{"formula": "Cl₆CrInTl₂", "sg": "#148", "xc": "r²SCAN+U+rVV10 shifted to the HSE06 gap", "calculated absorption onset energy minus bandgap [eV]": 0.02, "direct-transition absorption onset at α = 10 × 10⁴ cm⁻¹ [eV]": 2.50, "coefficient of direct absorption for 589 nm light [per μm]": 0.00, "maximum theoretical PV efficiency for a 0.5-micrometer-thick absorber (direct absorption only) [%]": 12.6}
{"formula": "Pb2ScPaS6", "sg": "R3", "xc": "r²SCAN+rVV10 shifted to the HSE06 gap", "calculated absorption onset energy minus bandgap [eV]": 0.35, "direct-transition absorption onset at α = 10 × 10⁴ cm⁻¹ [eV]": 2.93, "coefficient of direct absorption for 589 nm light [per μm]": 0.00, "maximum theoretical PV efficiency for a 0.5-micrometer-thick absorber (direct absorption only) [%]": 7.1}
{"formula": "Ba₂H₆Ni", "sg": "#64", "xc": "r²SCAN shifted to the HSE06 gap", "calculated absorption onset energy minus bandgap [eV]": 0.01, "direct-transition absorption onset at α = 10 × 10⁴ cm⁻¹ [eV]": 2.75, "coefficient of direct absorption for 589 nm light [per μm]": 0.00, "maximum theoretical PV efficiency for a 0.5-micrometer-thick absorber (direct absorption only) [%]": 8.8}
{"formula": "BaPdTe", "sg": "#194", "xc": "r²SCAN+rVV10 shifted to the HSE06 gap", "calculated absorption onset energy minus bandgap [eV]": 0.21, "direct-transition absorption onset at α = 10 × 10⁴ cm⁻¹ [eV]": 2.07, "coefficient of direct absorption for 589 nm light [per μm]": 11, "maximum theoretical PV efficiency for a 0.5-micrometer-thick absorber (direct absorption only) [%]": 17.4}